Simulation summary

K3Li2Au (P4/nmm), no spin / r²SCAN / formation energy: -0.17 eV/atom
Ir15Mo3Li2 (Cmmm, No. 65) / GGA-PBEsol / formation energy: -0.25 eV/atom